Calculated properties

Task: estimate the r2SCAN result for zinc blende ZnS (-3% isotropic strain within the (111) plane).
Answer: E(ε) − E(0) 19.21 meV atom⁻¹ and average in-plane normal stress (+ tensile, − compressive) -5.306 GPa

Q: What does rigid-ion Morse (force field) give for SrTiSi2O7 [Cmcm] (ε_[001] = +0.75%, uniaxial)?
A: The E(ε) − E(0) is 0.607 meV atom⁻¹ and the uniaxial stress (tension positive) is 2.063 GPa.

Task: estimate the TM result for zinc-blende ZnSe [F-43m] (+2% biaxial strain in the (110) plane, other dimensions held).
Answer: E(ε) − E(0) 7.241 meV atom⁻¹ and average in-plane normal stress (+ tensile, − compressive) 2.736 GPa

Q: What does PBEsol give for wurtzite cadmium(II) oxide ((10-10) in-plane biaxial strain of +4.5%, no out-of-plane cell relaxation)?
A: The E(ε) − E(0) is 39.40 meV atom⁻¹ and the average in-plane normal stress (+ tensile, − compressive) is 8.088 GPa.